First-principles data

- Co3NiIn6 (space group No. 8): DFT-r2SCAN average volume per atom 18.0 Å^3/atom